{"formula": "Hf2Pd3Ag", "sg": "P4mm, #99", "xc": "r2SCAN+SOC", "density of states within about 0.4 eV of the Fermi level [states/eV per atom]": 0.379}
{"formula": "Sn4Ge", "sg": "I4/m, #87", "xc": "DFT-LDA", "remark": "doubtful: a reported test of magnetic order or of stability may not show what is said of it", "density of states within about 0.4 eV of the Fermi level [states/eV per atom]": 0.568}
{"formula": "In4Au4BiSb3", "sg": "P-43m, #215", "xc": "revTPSS", "remark": "doubtful", "density of states within about 0.4 eV of the Fermi level [states/eV per atom]": 0.541}
{"formula": "Zr3Ti5N4", "sg": "Imm2, #44", "xc": "r2SCAN+SOC", "density of states within about 0.4 eV of the Fermi level [states/eV per atom]": 0.491, "energy of mixing from Zr2N and Ti2N in the P42/mnm structure [meV/atom]": 46.25}
{"formula": "SrCaP", "sg": "P2/m, #10", "xc": "HISS", "density of states within about 0.4 eV of the Fermi level [states/eV per atom]": 0.391}
{"formula": "Au", "sg": "Cmcm, #63", "xc": "DFT (PBEsol)", "density of states within about 0.4 eV of the Fermi level [states/eV per atom]": 0.283, "highest zone-centre vibration of the computed cell [cm⁻¹]": 149.6}
{"formula": "Nb5TiCN5", "sg": "P3m1, #156", "xc": "hybrid DFT (HSE06)", "density of states within about 0.4 eV of the Fermi level [states/eV per atom]": 0.322}
{"formula": "CaNi3Al2", "sg": "P6/mmm, #191", "xc": "DFT (r2SCAN)", "density of states within about 0.4 eV of the Fermi level [states/eV per atom]": 0.431}
{"formula": "CsCl-type RhAl", "xc": "hybrid DFT (HSE06)", "density of states within about 0.4 eV of the Fermi level [states/eV per atom]": 0.214}
{"formula": "Ti3W3Ge2Si", "sg": "P-62m", "xc": "r2SCAN-L", "density of states within about 0.4 eV of the Fermi level [states/eV per atom]": 0.738}
{"formula": "Mg3HgIr2Cu6", "sg": "R3m, #160", "xc": "BEEF-vdW", "density of states within about 0.4 eV of the Fermi level [states/eV per atom]": 0.422, "energy of mixing from Mg2IrCu3 and Hg2IrCu3 in the R-3m structure [meV/atom]": -16.49}
{"formula": "TiSe2", "sg": "Fd-3m, #227", "case": "using the TiS2 cell parameters", "xc": "MS0", "density of states within about 0.4 eV of the Fermi level [states/eV per atom]": 0.200}